When a Ga atom (bonded to 4 O; 3.08 Å from the defect) at interstitial H (charge -1; as H on metal; nearest metals Zn at 1.6 Å, In at 2.0 Å, Ga at 2.9 Å, Ga at 3.1 Å and In at 3.3 Å) in reduced-density amorphous InGaZnO4 (ρ = 5.24 g cm⁻³) is calculated with r2SCAN (remark: such values missed their lab check; a learned potential made the glass; usually not the lowest form at this charge), the ⁷¹Ga C_Q is 13.2 MHz and the quadrupolar asymmetry parameter η_Q is 0.77.
When the band of the Si-O stretch of OH bonded to Si (mixed with the motion of the slab's own bonds; Si-O stretch of O bonded to Hf and Si; one mode per cell) at the reacting site before the step O-H* + (O)2HfCl2* → (O)3HfCl* + HCl (earlier: HfCl4 binds at O-H and loses Cl as HCl, then the grafted group loses Cl as HCl to another O-H) on a-SiO2 with 4.1 surface OH sites per nm² (1.5 nm² supercell) is calculated with rev-vdW-DF2 (remark: not checked against measurements; one small patch, and a learned potential made the glass), the infrared intensity per cell for polarization perpendicular to the surface is 0.8 km/mol.